PBE gives Al$_{3}$As$_{2}$Sb (P3m1, no. 156) a calculated minimum direct energy gap of 0.743 eV.
PBEsol predicts that Cd3Sb2 (Pn-3m) has a lowest optical phonon frequency at Γ (imaginary shown as negative) of -38.75 1/cm.
PET-OMat-S (machine-learned potential) predicts that Hg$_{5}$S$_{3}$Se$_{2}$ (I$\bar{4}$m2, no. 119) (in the unit cell of Cd$_{5}$S$_{3}$Se$_{2}$) has a bulk modulus B$_{0}$ of 53 GPa.
PBE gives NiCu$_{5}$ (R$\bar{3}$m, no. 166) a formation enthalpy of 0.4 eV per atom.